Simulation summary

* one Pd atom on free-standing monolayer h-BN with a 21.8° tilt boundary of pentagons and heptagons, with N-N bonds, at the transition state for passing through: r2SCAN+rVV10 height above the sheet's mid-plane 0.21 Å, Bader charge of Pd 0.47 e, Hirshfeld moment of Pd 0.00 μB, net spin moment 0 μB, shortest Pd-N distance 1.92 Å, shortest Pd-B distance 2.00 Å
* one Mo atom on a substrate-free 1T-PtSe$_2$ single layer with an isolated Se vacancy in the upper atomic plane of Se, at the transition state for passing through: r2SCAN+rVV10 height above the sheet's mid-plane -2.18 Å, Bader charge of Mo 0.87 e, Hirshfeld moment of Mo 3.01 μB, net spin moment 6 μB, shortest Mo-Se distance 2.40 Å, shortest Mo-Pt distance 2.93 Å
* one Bi atom on free-standing monolayer 1H-WSe2 with O in place of one Se of the upper face, where it lands from above: r2SCAN+rVV10 (remark: this method missed its lab check) height above the sheet's mid-plane 4.18 Å
* one Ca atom on free-standing monolayer GaSe with one Se vacancy in the upper face, where it lands from above: r2SCAN+rVV10 (remark: this method missed its lab check) height above the sheet's mid-plane 3.46 Å
* one Li atom on free-standing monolayer 1T-PtSe2 with one Pt vacancy, at the transition state for passing through: r2SCAN+rVV10 height above the sheet's mid-plane 0.02 Å, Bader charge of Li 0.85 e, Hirshfeld moment of Li 0.01 μB, net spin moment 1 μB, shortest Li-Se distance 2.21 Å, shortest Li-Pt distance 2.35 Å
* one Zn atom on a substrate-free 1T-SnS$_2$ single layer with an isolated S vacancy in the upper atomic plane of S, at its deepest site: r2SCAN+rVV10 (remark: a lower state that displaces an atom of the sheet isn't counted) height above the sheet's mid-plane -1.09 Å, Bader charge of Zn 0.94 e, Hirshfeld moment of Zn 0.00 μB, net spin moment 0 μB, shortest Zn-S distance 2.25 Å
* 1H-WS$_2$ monolayer, free-standing, with two side-by-side S vacancies in the upper S plane and one Ru atom, where it lands from above: r2SCAN+rVV10 (remark: this method missed its lab check) height above the sheet's mid-plane 1.92 Å
* lone rhodium atom on a free-standing one-layer h-BN membrane with a 21.8° pentagon/heptagon tilt grain boundary of the B-B bonded type, where it lands from below: r2SCAN+rVV10 (remark: this method missed its lab check) height above the sheet's mid-plane -1.67 Å
* one Al atom on a free-standing 1H-WSe$_2$ sheet with a WSe3 vacancy complex cut from the top side, three Se neighbours of the missing W being absent, at the transition state for passing through: r2SCAN+rVV10 height above the sheet's mid-plane 2.23 Å, Bader charge of Al 0.87 e, Hirshfeld moment of Al 0.43 μB, net spin moment 1 μB, shortest Al-W distance 2.78 Å, deformation energy of the sheet 0.35 eV
* Au single atom on a free-standing 1H-MoS$_2$ monolayer with a single O-for-S substitution in the top S layer, where it lands from above: r2SCAN+rVV10 (remark: this method missed its lab check) height above the sheet's mid-plane 3.48 Å
* Al single atom + V_S(top) in free-standing 1H-WS$_2$ monolayer, at the transition state for passing through: r2SCAN+rVV10 height above the sheet's mid-plane 0.24 Å, Bader charge of Al 2.21 e, Hirshfeld moment of Al 0.02 μB, net spin moment 1 μB, shortest Al-S distance 2.16 Å, shortest Al-W distance 2.37 Å
* one Co atom on free-standing monolayer 1T-PtSe2 with one Pt vacancy, where it lands from above: r2SCAN+rVV10 (remark: this method missed its lab check) height above the sheet's mid-plane 2.46 Å
* Ru single atom + V_Se(top) in free-standing 1H-MoSe$_2$ monolayer, where it lands from above: r2SCAN+rVV10 (remark: this method missed its lab check) height above the sheet's mid-plane 1.86 Å
* 1H-WS$_2$ monolayer, free-standing, with two side-by-side S vacancies in the upper S plane and one Cu atom, where it lands from above: r2SCAN+rVV10 (remark: this method missed its lab check) height above the sheet's mid-plane 1.81 Å
* 1H-WSe$_2$ monolayer, free-standing, with two side-by-side Se vacancies in the upper Se plane and one Pd atom, where it lands from above: r2SCAN+rVV10 (remark: this method missed its lab check) height above the sheet's mid-plane 1.84 Å
* Hf single atom + V_Se(top) in free-standing 1H-WSe$_2$ monolayer, where it lands from below: r2SCAN+rVV10 (remark: this method missed its lab check) height above the sheet's mid-plane -3.41 Å
* single Ru atom on free-standing 1L 1H-MoS$_2$ with one S vacancy in the upper face at ε = +2% (biaxial tension), where it lands from below: r2SCAN+rVV10 (remark: this method missed its lab check) height above the sheet's mid-plane -2.67 Å
* 1H-WSe$_2$ monolayer, free-standing, with two side-by-side Se vacancies in the upper Se plane and one Na atom, where it lands from above: r2SCAN+rVV10 (remark: this method missed its lab check) height above the sheet's mid-plane 2.81 Å
* one He atom on free-standing monolayer h-BN with a ten-atom hole (two fused rings) whose 8 rim atoms each carry one H, the relaxed defect's two sides differ, and one is called the upper, at the transition state for passing through: r2SCAN+rVV10 height above the sheet's mid-plane -0.01 Å, lateral distance from the defect's centre 0.28 Å, Bader charge of He -0.01 e, shortest distance from the guest He to the sheet's H 2.15 Å, widening of the opening (mean in-plane move of the nearest atoms away from the guest) 0.03 Å, largest displacement of an atom of the sheet 0.49 Å
* Na single atom + V_Se(top) in free-standing 1H-MoSe$_2$ monolayer, where it lands from above: r2SCAN+rVV10 (remark: this method missed its lab check) height above the sheet's mid-plane 2.74 Å
* one Ni atom on a free-standing 1H-MoSe$_2$ sheet with a MoSe3 vacancy complex cut from the top side, three Se neighbours of the missing Mo being absent, where it lands from above: r2SCAN+rVV10 (remark: this method missed its lab check) height above the sheet's mid-plane -0.02 Å
* Mo single atom + V_S(top) in free-standing 1H-TaS$_2$ monolayer, where it lands from below: rev-vdW-DF2 (remark: the same calculation in r2SCAN+rVV10 missed its lab check) height above the sheet's mid-plane -2.03 Å
* one hafnium atom on an unsupported GaS monolayer with one sulfur vacancy on the upper side, where it lands from above: r2SCAN+rVV10 (remark: this method missed its lab check) height above the sheet's mid-plane 2.88 Å
* In single atom + V_Se(top) in free-standing 1H-WSe$_2$ monolayer, at the transition state for passing through: r2SCAN+rVV10 height above the sheet's mid-plane -1.48 Å, Bader charge of In 0.59 e, Hirshfeld moment of In 0.04 μB, net spin moment 1 μB, shortest In-Se distance 2.36 Å, shortest In-W distance 2.52 Å